Calculated properties

crystal; symmetry; theory; result
CsK5Ru2O9; Pnma; r²SCAN; "dNN(Ru–O) 1.76 Å; dNN(K–O) 2.63 Å; dNN(Cs–O) 2.94 Å"
Zr2V4Zn3C3; C2/c; r²SCAN; "dNN(V–C) 1.99 Å; dNN(Zr–C) 2.32 Å; shortest Zn–Zn bond length 2.62 Å"
AsCl₃Eu₂Sr; P4/mmm, No. 123; r2SCAN+rVV10; "dNN(Eu–As) 2.98 Å; dNN(Eu–Cl) 2.98 Å; dNN(Sr–Cl) 2.98 Å"
KCuBr3; P21/c; r2SCAN+U+rVV10; "dNN(Cu–Br) 2.42 Å; dNN(K–Br) 3.22 Å"
Fe₂Hf₃Mn; P4/mmm, No. 123; r²SCAN; "dNN(Hf–Fe) 2.71 Å; dNN(Hf–Mn) 2.81 Å"
Rb₃S₈Sc₃Ti; R-3m, No. 166; r2SCAN+rVV10; "dNN(Ti–S) 2.48 Å; dNN(Sc–S) 2.57 Å; dNN(Rb–S) 3.25 Å"
Bi₃Ni; Im-3, No. 204; r2SCAN+rVV10; dNN(Ni–Bi) 2.64 Å
Ba₂CuNiSb₂; P-6m2, No. 187; r2SCAN+rVV10; "dNN(Cu–Sb) 2.58 Å; dNN(Ni–Sb) 2.58 Å; dNN(Ba–Ni) 3.53 Å"
C₁₀H₆F₃N; P2₁2₁2₁, No. 19; r2SCAN+rVV10; "dNN(C–H) 1.08 Å; dNN(C–N) 1.32 Å; dNN(C–F) 1.34 Å; shortest C–C bond length 1.37 Å"
Bi₂Ca₃Rh; Pnma, No. 62; r2SCAN+rVV10; "dNN(Rh–Bi) 2.74 Å; dNN(Ca–Rh) 2.95 Å"
Ag₅Te₃; I4/mcm, No. 140; r2SCAN+rVV10; dNN(Ag–Te) 2.71 Å
CrMoPt₁₄; P4/mmm, No. 123; r²SCAN; "dNN(Cr–Pt) 2.73 Å; dNN(Mo–Pt) 2.73 Å; shortest Pt–Pt bond length 2.73 Å"